{"compound": "M'-type DyO4Ta", "system": "+2% equibiaxial strain in (010), other strain components zero", "method": "DFT-PBEsol", "magnetic moment [μB per atom]": 0.83}